{"compound": "monoclinic La8Co2C", "space_group": "C2/m", "method": "DFT (r2SCAN)", "mean La Bader volume [Å3]": 32.7, "mean Co Bader volume [Å3]": 25.6, "mean C Bader volume [Å3]": 18.3}
{"compound": "monoclinic CsTaI6", "space_group": "C2/c", "method": "r2SCAN+rVV10", "mean Cs Bader volume [Å3]": 39.3, "mean Ta Bader volume [Å3]": 14.3, "mean I Bader volume [Å3]": 45.0}
{"compound": "monoclinic Sc3RhC4", "space_group": "C2/m", "method": "DFT (r2SCAN)", "mean Sc Bader volume [Å3]": 9.5, "mean Rh Bader volume [Å3]": 16.2, "mean C Bader volume [Å3]": 12.0}
{"compound": "orthorhombic Y2RuIrGa4", "space_group": "Amm2", "method": "DFT (r2SCAN)", "mean Y Bader volume [Å3]": 15.1, "mean Ru Bader volume [Å3]": 21.9, "mean Ir Bader volume [Å3]": 24.5, "mean Ga Bader volume [Å3]": 17.3}
{"compound": "triclinic C12H11ClN4O2", "space_group": "P-1", "method": "r2SCAN+rVV10", "mean C Bader volume [Å3]": 9.1, "mean H Bader volume [Å3]": 6.3, "mean O Bader volume [Å3]": 16.9, "mean N Bader volume [Å3]": 12.5, "mean Cl Bader volume [Å3]": 32.3}
{"compound": "α-NaCoPO4", "method": "r2SCAN+U", "mean Na Bader volume [Å3]": 7.7, "mean Co Bader volume [Å3]": 9.9, "mean P Bader volume [Å3]": 2.8, "mean O Bader volume [Å3]": 13.8}
{"compound": "rhombohedral KCuF6", "space_group": "R-3m", "method": "DFT (r2SCAN)", "mean K Bader volume [Å3]": 20.5, "mean Cu Bader volume [Å3]": 5.8, "mean F Bader volume [Å3]": 14.4}
{"compound": "orthorhombic La2Mg3Sn4", "space_group": "Cmce", "method": "DFT (r2SCAN)", "mean La Bader volume [Å3]": 25.4, "mean Mg Bader volume [Å3]": 7.6, "mean Sn Bader volume [Å3]": 41.5}
{"compound": "hexagonal NbMnB4", "space_group": "P6/mmm", "method": "DFT (r2SCAN)", "mean Nb Bader volume [Å3]": 11.3, "mean Mn Bader volume [Å3]": 8.6, "mean B Bader volume [Å3]": 7.9}
{"compound": "monoclinic Co6NiPd", "space_group": "C2/m", "method": "DFT (r2SCAN)", "mean Co Bader volume [Å3]": 10.8, "mean Ni Bader volume [Å3]": 11.1, "mean Pd Bader volume [Å3]": 15.0}
{"compound": "BaTaF7", "space_group": "P21/m", "method": "DFT (r2SCAN)", "mean Ba Bader volume [Å3]": 23.4, "mean Ta Bader volume [Å3]": 8.6, "mean F Bader volume [Å3]": 14.1}
{"compound": "tetragonal InSb3", "space_group": "P4/nmm", "method": "r2SCAN+rVV10", "mean In Bader volume [Å3]": 24.3, "mean Sb Bader volume [Å3]": 31.1}